formula & space group & experiment & functional & calculated band gap [eV] \\
\hline
Mn2U & Fd-3m & band gap = 0 eV (MgCu2 type, metallic, no gap) & r2SCAN & 0.00 \\